DFT-r2SCAN predicts that a neutral Nb vacancy (4-fold site) in Nb5S2 (P-1) (28-atom cell) has an average outward displacement of the defect's nearest neighbors of -0.126 Å and a maximum host-atom displacement of 0.241 Å.